Calculated properties

| Crystal | Symmetry | Case | Functional | Lattice parameter along the a axis [Å] | Unit-cell edge length c [Å] | Density [g/cm^3] | Average nearest-neighbor distance ⟨d_NN⟩ [Å] | Shortest N–X distance (X in the first shell) [Å] | Longest N bond length in the first coordination shell [Å] | lab value |
|---|---|---|---|---|---|---|---|---|---|---|
| Ge3N4 | P31c | at 8 GPa | DFT (PBEsol) | 8.112 | 5.868 | 5.441 | 1.813 | 1.807 | 1.830 | Ge3N4 (α, P31c) at ambient pressure: a = 8.202, c = 5.941 Å, density = 5.25 g/cm³ |